We ran DFT-LDA on polar orthorhombic (Pca21) Hf0.5Zr0.5O2 with Se on 6.25% of the anion sites (stress-free, one quasi-random Hf16Zr16O60Se4 cell) and found that its mean static permittivity (at fixed strain) is 26.6, its static permittivity along the long axis a (at fixed strain) is 23.1, its static permittivity along b (at fixed strain) is 26.2 and its static permittivity along the polar axis c (at fixed strain) is 30.5.
We ran ωB97X-D3(BJ) on the homogeneous gas-phase protolytic reaction between WO(OH)Cl3 and H2O producing WO(OH)2Cl2 and HCl and found that its reaction entropy at 298 K and 1 bar is -9.2 J/(mol K) and its zero-point contribution to the reaction enthalpy is -5.1 kJ/mol.
We ran PBE0-D3(BJ)//ωB97X-D3(BJ) on the homogeneous gas-phase protolytic reaction between Sn(CH3)2(OH)2 and H2O producing Sn(CH3)(OH)3 and CH4 and found that its reaction enthalpy at 298 K is -43.2 kJ/mol.
We ran RPBE//rev-vdW-DF2 on the elementary step MoCl5* → MoCl4* + Cl* on Si-covered Mo(321) with 5.4 preadsorbed Si atoms per nm² (1.11 nm² of surface per periodic cell) and found that its energy of the transition state relative to the gas-phase reactant is -2.39 eV.
We ran r2SCAN meta-GGA on the sulfur–vacancy complex (S_O–V_O) in beta-gallium oxide (3-fold Ga-coordinated O site (mean distance 1.91 Å) and 3-fold Ga-coordinated O site (mean distance 1.91 Å), total magnetic moment 1 μB for q = +1 and 0 μB for q = 0, metastable configuration for q = 0) (remark: one charge is never the lowest (negative U); this method missed its lab check) and found that its transition level above valence band (+1/0) is 2.09 eV and its transition level below conduction band (+1/0) is 0.93 eV.
We ran HSE06 hybrid DFT on an Al-vacancy defect near the interface of pseudomorphically strained Al0.5Ga0.5N on GaN(0001) (in Al0.5Ga0.5N, 6.0 Å from interface 2 (GaN (000-1), N face, against Al0.5Ga0.5N), 4 N neighbours) (remark: one site in one model; the defect moves or rebonds away from this site; this method missed its lab check) and found that its isotropic N-14 hyperfine coupling of the atom with the most spin (charge state +4) is 30.4 MHz.
We ran rev-vdW-DF2 on the band of the bend of OH bonded to Ge (one mode per cell) at the reacting site before the step Ge-O-H* + HfCl4 → Ge-O-HfCl3* + HCl (earlier: GeCl4 binds at O-H and loses Cl as HCl, then H2O replaces the grafted group's Cl with OH, releasing HCl (three times)) on α-cristobalite SiO2(101) with 4.9 single silanols per nm² (1.6 nm² cell) (remark: such values missed their lab check in r2SCAN+rVV10) and found that its harmonic wavenumber is 1274 cm-1.
We ran HSE06 on r2SCAN+rVV10 geometries on a bilayer of H-MoSTe (S-Mo-Te from the bottom) in AbA BaB stacking (sites labeled bottom to top, uppercase for anions and lowercase for cations) (remark: not checked against measurements; rough, as the gap is nearly or fully closed) and found that its valence band maximum relative to the vacuum above (at Γ) is -3.309 eV, its share of the valence band maximum on layer 1 from the bottom is 98 %, its share of the valence band maximum on layer 2 from the bottom is 2 %, its conduction band minimum relative to the vacuum above (at K) is -3.232 eV, its share of the conduction band minimum on layer 1 from the bottom is 0.00 % and its share of the conduction band minimum on layer 2 from the bottom is 100 %.
We ran r2SCAN on r2SCAN+rVV10 geometries on a C atom (bonded to 3 H and C; one of 4 alike) of intact adsorbed Zr(NEtMe)4 on adsorbate-free Cu(111) (adsorbed at a surface density of 0.67 × 10¹⁴ per cm²) and found that its Bader charge of C (ground state) is 0.01 e and its range of the initial-state C 1s shifts over the like atoms (highest less lowest) is 0.15 eV.
When cubic SrTiO3 (Pm-3m) with Ce at 12.5% of the Ti positions and a dopant density of 2.1 × 10²¹ /cm³ (periodically doped with neutral impurities, r2SCAN cell parameters from before doping, excluding SOC) is calculated with LAK on r2SCAN geometries (remark: not checked against measurements; forms that distort the whole host were lower), the shift of the valence band edge on doping (aligned at the host's cores) is -0.099 eV, the spectral weight kept by the valence band edge is 98 %, the share of the valence band edge on Ce is 0.0 %, the shift of the conduction band edge on doping (aligned at the host's cores) is 0.069 eV, the spectral weight kept by the conduction band edge is 64 % and the share of the conduction band edge on Ce is 0.2 %.
We ran RPBE on r2SCAN+rVV10 geometries on the short-circuited IrO2(100)/Pca2_1-Hf0.5Zr0.5O2(001)/IrO2(100) heterostructure with each electrode terminated by its O plane (8 cation planes thick, ordered alloy, rutile IrO2 strained to fit the film, abrupt single-domain model, polarization counted from cubic fluorite, with 1 O added for each outermost cation at its top interface) (remark: not checked against measurements; carriers spilled into the film in r2SCAN+rVV10, so barriers and fields reflect a pinned band edge, not the interface; such voltages were far off in lab checks, mostly with the wrong sign) and found that its built-in voltage (top electron barrier minus bottom, at zero displacement field) is 1.74 V.
When an O atom (of a hydroxyl; neighbours Ga at 1.86 Å (which has 4 O), Zn at 1.93 Å (4 O); H at 1.001 Å; 1.0 Å from the defect) at interstitial H (charge +1; as a hydroxyl; nearest metals Zn at 2.3 Å, Ga at 2.4 Å, Zn at 2.6 Å, Zn at 2.8 Å and Ga at 3.1 Å) in amorphous Ga-Zn oxide (Ga:Zn = 2:1) (1 eV broadening, energy scale calibrated to ZnO's measured peak) is calculated with r2SCAN with a full core hole (remark: such values missed their lab check; a learned potential made the glass), the onset of the O K-edge absorption (where the cross-section reaches 0.25 Mb) is 533.96 eV, the centroid of the O K-edge absorption (over 528 to 548 eV) is 539.88 eV and the peak energy of the O K-edge absorption (the only peak) is 540.0 eV.
When the aqueous cleavage of the Si-H bond of Si-H at a corner of a ten-atom cage cut from silicon and capped with H, as on a (111) face (a cluster model of silicon) by OH⁻ with N(CH3)4⁺ (3 extra explicit H2O, [preassociated etchant] = 1 M, associative alternative to the lowest-energy path found) is calculated with ωB97M-V/SMD//B3LYP-D4 (remark: this method missed its lab check), the Gibbs energy barrier at 25 °C (largest rise from the reactants or any minimum reached first) is 75.6 kJ/mol.
When the reaction AlH3(N(CH3)3)* → AlH2(N(CH3)3)* + H* on Al-terminated RuAl(100) precovered with 1.9 dmbd per nm² (1.61 nm² cell, dmbd: 2,3-dimethylbutadiene) is calculated with harmonic transition-state theory on r2SCAN+rVV10//rev-vdW-DF2 (remark: the same calculation in rev-vdW-DF2 missed its lab check on clean surfaces' barriers; may be too fast, as any rise to the separated fragments isn't counted), the log10 of the forward rate constant in s⁻¹ (200 °C) is 0.3, the log10 of the forward rate constant in s⁻¹ (300 °C) is 2.6, the log10 of the forward rate constant in s⁻¹ (400 °C) is 4.2 and the log10 of the reaction probability per collision from the gas (300 °C, if the layer doesn't block it) is 0.0.
When an N atom (bonded to 2 C and Si) of intact adsorbed SiH(NMe2)3 on distorted form of the adsorbate-free c-TaN(100) surface (adsorbed at a surface density of 0.65 × 10¹⁴ per cm²) is calculated with PBEsol ΔSCF on r2SCAN+rVV10 geometries (remark: its lab check passed, but had no case like this; the thin slab distorts; the surface is metastable, as it has a lower form; the slab is probably too thin, so it may be 0.4 eV off; the hole is probably overscreened in this small cell), the core-level N 1s binding energy (from the Fermi level, calibrated to one measured line) is 399.41 eV and the core-level N 1s binding-energy shift (relative to the substrate's own line) is 0.77 eV.
When the gas-phase dissociation WOCl4(thf)⁺ → WOCl4⁺ + THF (thf: tetrahydrofuran) is calculated with ωB97M-V//ωB97X-D3(BJ) (remark: not checked against measurements), the dissociation energy at 0 K is 1.75 eV.
We ran RPA@PBEsol//r2SCAN+rVV10 on the reaction O(surface) + 2 HF(g) → 2 F(surface) + H2O(g) on surface obtained from clean α-MoO3(010) by exchanging 3.1 O/nm² for 2 F apiece (simulation cell with a 1.29 nm² cross-section parallel to the surface) (remark: not checked against measurements; the slab may be too thin) and found that its mean reaction energy (from zero up to this coverage) is -0.02 eV.
When interstitial H in non-crystalline In-Ge oxide of metal ratio In:Ge = 5:1 is calculated with r2SCAN meta-GGA (remark: a learned potential made the glass; not checked against measurements; the RPA puts such levels lower in energy), the standard deviation over sites of the transition level (+1/-1, counting only the hydride at -1) is 0.16 eV.
When W on Ga's site with added F near the interface of amorphous Al2O3 on amorphous InGaZnO4 (2.4 Å into the amorphous InGaZnO4 from interface 1) is calculated with r2SCAN meta-GGA (remark: one site in one model; includes a wider rearrangement of the stack; not checked against measurements), the binding energy (positive if bound) relative to interstitial F 6.3 Å into the amorphous InGaZnO4 (Fermi level at the VBM of amorphous InGaZnO4) is 1.65 eV.
We ran r2SCAN+rVV10 on the etch step (*Si)2(*SiF)SiF + CF3(g) → (*Si)(*SiF)SiF(CF3) + *Si• (CF3• breaking the Si-Si back bond) on F-Si(100) surface (2×1, 1 F on each dimer atom) (computational cell spanning 1.18 nm² in the surface plane) (remark: not checked against measurements) and found that its adsorption energy before reaction (negative if bound) is -0.30 eV and its reaction energy (from the separated reactants to the product) is -0.64 eV.
We ran r2SCAN meta-GGA on interstitial B in Ni2Al3 (P-3m1) (another low site, B takes a site of Ni and pushes that atom out, B next to 8 Al and 3 Ni, host Ni displaced off the lattice sites, 0.23 Å from the nearest ideal Ni site) and found that its vibrational energy ħω of B in the fixed host (lowest of three modes) is 34 meV, its vibrational energy ħω of B in the fixed host (middle of three modes) is 39 meV and its vibrational energy ħω of B in the fixed host (highest of three modes) is 41 meV.
When solid In2(C5H9O2)2(C4H9)4 (C5H9O2 has SMILES [O-]CC1CCCO1, C4H9 has SMILES [CH2-]C(C)C) (hypothetical molecular crystal built by substitution in the Al analogue's structure, P-1, 1 f.u. in the primitive cell) is calculated with r2SCAN+rVV10//rev-vdW-DF2 (remark: the same calculation in rev-vdW-DF2 missed its lab check on differences between like compounds; melting and decomposition are ignored), the log10 of the vapor pressure in Pa (25 °C) is -9.6, the log10 of the vapor pressure in Pa (150 °C) is -0.7, the log10 of the vapor pressure in Pa (200 °C) is 1.5, the log10 of the vapor pressure in Pa (250 °C) is 3.3 and the sublimation temperature at a vapor pressure of 1 Torr is 490 K.
When a single H atom inserted into amorphous W2C (single cell, highest saddle point on the lowest-barrier percolation path, W neighbors at 1.76, 1.78 and 2.08 Å) is calculated with r2SCAN meta-GGA (remark: a learned potential made the glass), the Bader charge of H is -0.43 e, the rough partial volume of H is 3.8 Å³ and the largest displacement of a host atom (one of W) is 0.35 Å.
When the aqueous ligand exchange reaction [WO3(C2H4NO2)(OH)]²⁻ + C2H5NO2 → [WO3(C2H4NO2)2]²⁻ + H2O (ligand, in any protonation state: glycinate) is calculated with ωB97M-V/SMD//B3LYP-D4 with 12 explicit outer waters (remark: not checked against measurements, and ωB97M-V/SMD's mean absolute error on binding constants is 2.5 log units), the log10 of the equilibrium constant at 25 °C is -0.1 and the standard Gibbs energy of reaction at 25 °C is 0.5 kJ/mol.